DFT results

Li5AuO4 in C2/m
functional: LC-ωPBE
calculated smallest valence-to-conduction band gap at the same k-point: 9.388 eV

Ba₃Ca₃Bi₂SbH₃ in R32, at p = 8 GPa
functional: HSE03
calculated smallest valence-to-conduction band gap at the same k-point: 0.670 eV

In₂Al₂PAs₃ in R3m
functional: HSE06 hybrid DFT
calculated smallest valence-to-conduction band gap at the same k-point: 1.508 eV

Mg₃NP in Pm3̄m
functional: rSCAN
calculated smallest valence-to-conduction band gap at the same k-point: 2.175 eV

SrSc₂O₄ in Ama2
functional: HISS
calculated smallest valence-to-conduction band gap at the same k-point: 5.823 eV

Li₃BrICl in Cc, -1.5% equibiaxial strain in (100)
functional: r²SCANh
calculated smallest valence-to-conduction band gap at the same k-point: 5.652 eV

PbSi₆C₇ in I4̄m2
functional: mBJ
calculated smallest valence-to-conduction band gap at the same k-point: 1.568 eV

tetragonal PbTiO₃, uniaxial [100] strain of -1%
functional: evGW0@r²SCAN
calculated smallest valence-to-conduction band gap at the same k-point: 3.981 eV